Compound	Space group	Theory	Heat of formation [eV atom⁻¹]
PbCa2Br6	C2/m	vdW-DF2	-2.1